SOGGA predicts that RaAlInBr6 (R3) (remark: doubtful: it includes the strain energy of another functional's geometry) has an energy of mixing from RaIn2Br6 and RaAl2Br6 in the R3 structure of -10.90 meV/atom.